{"compound": "Ga5NAs4", "space_group": "Imm2", "system": "(100) surface, 5.8 Å film", "method": "HISS", "remark": "doubtful: this k-mesh is coarse for a metal", "electron affinity [eV]": 4.39}
{"compound": "La8SnBi4Te3", "space_group": "R-3m, No. 166", "system": "substitutional Sb on the Bi site (Sb_Bi) (site 1 of 2), 1/8 substitution", "method": "r²SCAN", "lattice constant a [Å]": 9.328, "lattice constant c [Å]": 22.80, "mean distance from the doped site to its 6 nearest neighbours [Å]": 3.308, "change in volume per atom [%]": -0.267}
{"compound": "CsRb4I5", "space_group": "R-3m, No. 166", "system": "(11-20) face, 10.4 Å thick layer", "method": "r²SCAN", "ionization energy [eV]": 5.47}
{"compound": "BaNiGa3", "space_group": "I4mm", "method": "PBEsol", "bulk modulus [GPa]": 67}
{"compound": "cubic perovskite BaFeO3", "system": "substitutional As on the Fe site (As_Fe), 1/7 substitution", "method": "HSE06", "remark": "doubtful: it includes the strain energy of another functional's geometry", "substitution energy [eV]": -1.18}
{"compound": "Na2InGaS4", "space_group": "I-4, No. 82", "method": "HSEsol", "mean electron effective mass [m_e]": 0.28}
{"compound": "Sc2S3", "space_group": "Fddd, No. 70", "system": "substitutional Sb on the S site (Sb_S) (site 2 of 2), 1/24 substitution", "method": "r²SCAN", "substitution energy [eV]": 3.84}
{"compound": "KLi2F3", "space_group": "I4/mmm, No. 139", "system": "(100) face, 5.6 Å thick layer", "method": "HSE06", "ionization energy [eV]": 8.50}
{"compound": "LaSb2", "space_group": "P4/nmm, No. 129", "method": "PBEsol", "density of states within about 0.2 eV of the Fermi level [states/eV per atom]": 0.834}
{"compound": "Mg2Ga9Al", "space_group": "P4/mmm, No. 123", "method": "r2SCAN+D3(BJ)", "density of states within about 0.4 eV of the Fermi level [states/eV per atom]": 0.357}
{"compound": "Pd2AgSn", "space_group": "Fm-3m, No. 225", "system": "(110) face, 4.5 Å thick layer", "method": "PBEsol", "work function [eV]": 4.57}
{"compound": "CaPdAgSi2", "space_group": "I-4m2, No. 119", "method": "PET-OMAD-S (machine-learned potential)", "volume [Å³/atom]": 17.7}
{"compound": "In4GaAs3Sb2", "space_group": "Cm", "system": "neutral As interstitial, 30-atom cell", "method": "BLYP", "theoretical gap between filled and empty levels [eV]": 0.000}
{"compound": "Ti5Pd", "space_group": "P4/mmm", "system": "neutral Ti-on-Pd antisite, 24-atom cell, Ti-rich", "method": "HSE06", "remark": "doubtful: it includes the strain energy of another functional's geometry", "formation energy [eV]": 1.49}
{"compound": "MnFe8Pt2Pd", "space_group": "Pm, No. 6", "method": "HSE06", "remark": "not the ground state", "density of states within about 0.4 eV of the Fermi level [states/eV per atom]": 0.336, "spin polarisation near the Fermi level [%]": -51.99, "largest spin moment on one atom [μB]": 4.003}
{"compound": "Co2AlSi", "space_group": "Fm-3m", "system": "Ga substituting for Si, 1 in 8", "method": "HSE06", "remark": "doubtful: it includes the strain energy of another functional's geometry", "substitution energy [eV]": 0.80}